DFT results

compound; space group; system; functional; remark; result
Ti2NbC3; P-3m1; spin-orbit: if heavy; isotropic Eliashberg theory in r2SCAN; -; T_c (iso. Eliashberg, r2SCAN, incl. any SOC correction) 3.2 K
MgNiO2; R-3m; temperature: 300; Boltzmann equation in r2SCAN+U; without scattering by spins; "isotropically averaged lattice contribution to the thermal conductivity at 300 K (DFT+U, r2SCAN functional) 25.2 W m-1 K-1; minimum over directions of the lattice thermal conductivity κ_l at 300 K from Boltzmann transport using r2SCAN with a Hubbard U correction 21.84 W m-1 K-1; lattice thermal conductivity anisotropy κ_max/κ_min at 300 K (r2SCAN+U, BTE) 1.23"